With LAK on r²SCAN geometries, we obtain for Si3Ge (P-4m2) with As on 0.521% of the Si sites (1.9×10²⁰ cm⁻³) (ordered alloy, periodic array of neutral dopants, site beside 2 Si and 2 Ge, at the undoped r2SCAN lattice, site symmetry mm2, no spin-orbit coupling) (remark: not checked against measurements; another form is close in energy, and other methods may prefer it) an energy of the conduction valley at 0.33 of the way from Γ to Z relative to the band edge (undoped host) of 0.156 eV and a change on doping in the energy of the conduction valley at 0.33 of the way from Γ to Z relative to the band edge of -0.008 eV. Calculations on Pb-doped Si$_3$Ge (P-4m2, 6.25% of Ge sites substituted, 7.5×10²⁰ cm⁻³) (ordered alloy, periodic array of neutral dopants, at the undoped r2SCAN lattice, no spin-orbit coupling) with TASK on r²SCAN geometries (remark: not checked against measurements) yield an energy of the conduction valley at 0.33 of the way from Γ to Z relative to the band edge (undoped host) of 0.254 eV and a change on doping in the energy of the conduction valley at 0.33 of the way from Γ to Z relative to the band edge of 0.051 eV.